Calculated properties

SnGeTe (space group P2_1/m, monoclinic) / MACE-MPA-0 (machine-learned potential) (remark: doubtful: it includes the strain energy of another functional's geometry) / energy of mixing ΔE_mix (reference states: Sn2Te and Ge2Te, both in space group Cmcm) 58.90 meV per atom